Simulation summary

TlY3 (space group R-3m, No. 166), biaxially strained by +0.75% in the (111) plane by r2SCAN -> average DOS within approximately ±0.4 eV of the Fermi level 1.241 states/eV per atom